{"compound": "NiCuSn2", "space_group": "Pmma", "system": "neutral Cu vacancy, 32-atom cell, from the pure elements", "method": "rev-vdW-DF2", "remark": "doubtful: it includes the strain energy of another functional's geometry", "defect formation enthalpy ΔH_f [eV]": 0.66}
{"compound": "rhombohedral CoLi3O", "space_group": "R-3m", "method": "vdW-DF2", "net spin moment [Bohr magnetons per atom]": 0.40}
{"compound": "monoclinic As2Cs2Ni", "space_group": "C2/c", "system": "point defect Bi_As, 1-in-12 replacement", "method": "HSE06", "unit-cell parameter a [Å]": 7.320, "lattice constant b [Å]": 14.70, "cell parameter along the c axis [Å]": 6.225, "mean distance between the dopant and its 3 nearest neighbours [Å]": 2.642, "ΔV/V (per-atom volumes) [%]": 2.147}
{"compound": "monoclinic AsBa3La3P2Se3", "space_group": "Cm", "method": "r2SCAN", "reciprocal of the direction-averaged inverse hole effective mass [m₀]": 0.613, "arithmetic mean of the Voigt and Reuss shear moduli [GPa]": 31.62, "Hill-averaged Young's modulus [GPa]": 79.02, "mixing enthalpy with respect to R3m BaLaPSe and R3m BaLaAsSe [meV/atom]": 0.604, "ν (Hill average)": 0.249, "polycrystalline longitudinal sound velocity [km/s]": 4.299}